HSE06 run on monoclinic CuNb3Os2Sn3 in Cc finished: calculated lowest direct bandgap = 0.94 eV